DFT results

According to DFT (PBE), cubic SnAgLi₂ (F-43m) has an electronic DOS in a window of about ±0.2 eV centered on the Fermi energy of 0.273 states/eV per atom, an average Fermi velocity of 9.914 10⁵ m/s, an unscreened plasma energy averaged over polarisation directions of 6.390 eV and a directionally averaged resistivity–mean free path product of 12.35 10⁻¹⁶ Ω m².